DFT results

We ran GW (G₀W₀@HSE06) on stannite Cu2CdSiTe4 (I-42m) (+3% biaxial strain in the (110) plane) and found that its theoretical minimum vertical band gap is 0.958 eV.